{"formula": "orthorhombic Pt1 Ru6 Ta5(010) surface", "sg": "Immm, #71", "case": "10.2 Å thin film", "xc": "HSE06", "work function [eV]": 3.85}
{"formula": "MgRhPdZn", "sg": "F-43m", "case": "(110) surface, 4.3 Å film", "xc": "vdW-DF-C09", "work function [eV]": 4.11}